Simulation summary

Compound; Symmetry; measured; Method; Remark; Result
gadolinium tungsten boride (GdWB); P-62m; -; r2SCAN; -; net magnetic moment 0.0 μB/atom
orthorhombic Ag2Se; -; density = 8.216 g/cm³ (288 K), cohesive energy = 2.91 eV per atom (heats of formation); r2SCAN+rVV10; -; "density 8.31 g/cm³; energy above competing phases -68 meV/atom; cohesive energy 3.14 eV/atom; states at Fermi level 0.02 per eV per atom"
LiBeP; P4/nmm; density = 1.98 g/cm³ (anti-PbFCl type); r2SCAN+rVV10; -; "density 2.01 g/cm³; energy above competing phases -127 meV/atom; cohesive energy 3.68 eV/atom"
CrNb2O6; P42/mnm; -; PBE; -; net magnetic moment 0.0 μB/atom
La5C2I9; Iba2; -; r2SCAN+rVV10; -; volume 36 Å³/atom
thorium cobalt aluminum carbide (Th2Co2AlC); Immm; -; r2SCAN; -; formation energy -0.3 eV/atom
francium indium selenide (FrInSe2); C2/c; -; r2SCANh; -; net magnetic moment 0.0 μB/atom
europium nickel boride (Eu3Ni13B2); P6/mmm; -; r2SCAN; -; net magnetic moment 0.9 μB/atom
RhVO4H; P2/m; -; r2SCAN; the magnetic order is undecided; net magnetic moment 0.1 μB/atom
Th(SeO3)2; C2/c; -; r2SCAN+rVV10; without LO-TO splitting; highest zone-center phonon frequency 850 cm-1
intermetallic Zr2Re3Fe; R-3m; -; r2SCAN; -; "density 13.10 g/cm³; energy above competing phases -8 meV/atom; cohesive energy 6.81 eV/atom; states at Fermi level 0.56 per eV per atom"
silver palladium oxide (Ag2Pd3O4); P6/mmm; -; HSE06; -; net magnetic moment 0.0 μB/atom